According to r²SCAN+rVV10, a-HfO2-Nb2O5-ZrO2 (25 mol% ZrO2 and 13.6 mol% Nb2O5, balance HfO2) (remark: a learned potential made the glass) has a harmonic lattice specific heat CV at 100 K of 0.138 J g⁻¹ K⁻¹, a harmonic lattice specific heat CV at 150 K of 0.209 J g⁻¹ K⁻¹, a harmonic lattice specific heat CV at 200 K of 0.265 J g⁻¹ K⁻¹, a harmonic lattice specific heat CV at 250 K of 0.308 J g⁻¹ K⁻¹, a harmonic lattice specific heat CV at room temperature of 0.339 J g⁻¹ K⁻¹ and a harmonic lattice specific heat CV at 400 K of 0.378 J g⁻¹ K⁻¹.

According to r²SCAN+rVV10, a-Ge24Se54Te22 (remark: a learned potential made the glass) has a harmonic lattice specific heat CV at 500 K of 0.278 J g⁻¹ K⁻¹ and a harmonic lattice specific heat CV at 600 K of 0.279 J g⁻¹ K⁻¹.

According to r²SCAN+rVV10, amorphous Ta57Ti43 oxide (remark: a learned potential made the glass; this method failed its lab check; its conductivities tend to be low) has a thermal conductivity (Allen-Feldman, 600 K) of 0.957 W m⁻¹ K⁻¹.

At the r²SCAN with HSE06's shift level, a-In0.65Zn0.35O1.325 (remark: a learned potential made the glass) shows an index of refraction at 633 nm of 2.165.